Simulation summary

We ran r²SCAN+rVV10 on an F atom (bonded to Si, and to Hf of the surface) of intact adsorbed SiF4 on fluorinated monoclinic HfO2(-111) surface (18.3 F/nm²) (surface coverage 0.76 nm⁻²) (remark: the surface is metastable, as it has a lower form) and found that its bond length F-Si is 1.59 Å, its bond length F-Hf (to the surface) is 2.64 Å and its height above the adsorbate-free surface's top heavy atom is 0.4 Å.